DFT results

formula & case & functional & remark & impurity-induced excess boundary resistance (resistance × area) [fΩ m²] & RA product [fΩ m²] & mean reflection coefficient for electrons [%] & G/A (Landauer) [×10¹⁵ S/m²] \\
\hline
C at the Σ19 symmetric tilt GB in fcc Cu with boundary plane (331) and tilt axis [1$\bar{1}$0] & interstitial, 3.59 solute atoms/nm² & PBEsol + Landauer transport & the same calculation in r2SCAN missed its lab check on pure metals' clean boundaries; may not be converged & 0.135 & 0.387 & 30.9 & 0.7992 \\